formula; symmetry; system; method; N(E) within ~0.2 eV of EF [states/eV per atom]
hexagonal Hf₃Zr₃CoBi₂; P6̄2m; (0001) in-plane biaxial strain of -1%; MGGAC; 0.700